Formula	Case	Theory	Result
gas-phase protolysis Ru(CH3)Cp(CO)2 + HCl → Ru(CH3)Cl(CO)2 + CpH	-	ωB97X-D3(BJ)	length of the first reactant's ruthenium–carbon bond undergoing reaction 2.25 Å; Mayer's bond order for the reacting ruthenium-carbon bond in the first-listed reactant 1.84; Ru Hirshfeld charge (first reactant) 0.33 e; R_H–Cl (reacting bond in reactant 2) 1.28 Å; H-Cl Mayer BO (reacting bond, reactant 2) 0.99
gas-phase reaction Ru(dmpd)2 + Si(NH2)4 → Ru(dmpd)(NH2) + Si(NH2)3(CH(C(CH2)(CH3))2)	second reactant: a molecular model of an amino group; surface modeled: silicon nitride; dmpd: 2,4-dimethylpentadienyl	ωB97X-D3(BJ)	length of the first reactant's ruthenium–carbon bond undergoing reaction 2.15 Å; Mayer's bond order for the reacting ruthenium-carbon bond in the first-listed reactant 2.79; Ru Hirshfeld charge (first reactant) 0.38 e; R_Si–N (reacting bond in reactant 2) 1.72 Å; Si-N Mayer BO (reacting bond, reactant 2) 1.18; Hirshfeld charge at the Si center of the second reactant 0.46 e
transition state of the gas-phase ligand exchange Ru(CH3)Cp(CO)2 + GeH4 → RuHCp(CO)2 + GeH3CH3	step 2 of the 2-step singlet mechanism	ωB97X-D3(BJ)	ruthenium–carbon distance for the bond that the reaction cleaves 2.17 Å; Mayer bond order of the reaction's scissile Ru–C bond 0.63; germanium–hydrogen distance for the bond that the reaction cleaves 2.42 Å; Mayer bond order of the reaction's scissile Ge–H bond 0.07; distance between the Ru and H atoms that become bonded in the reaction 1.55 Å; Mayer bond order of the new Ru–H bond made by the reaction 0.85
the gas-phase reaction Ru(cyclo[CHCHCHCHN])(EtCp) + SiF(OSiH3)3 → Ru(cyclo[CHCHCHCHN])F + Si(OSiH3)3(cyclo[C(CH2CH3)CHCHCHCH])	second reactant: a molecular model of a fluoride; surface modeled: silica	ωB97X-D3(BJ)	length of the first reactant's ruthenium–carbon bond undergoing reaction 2.16 Å; Mayer's bond order for the reacting ruthenium-carbon bond in the first-listed reactant 2.51; Ru Hirshfeld charge (first reactant) 0.31 e; R_Si–F (reacting bond in reactant 2) 1.58 Å; Si-F Mayer BO (reacting bond, reactant 2) 1.22; q_Hirshfeld(Si) at the reaction site in reactant 2 0.63 e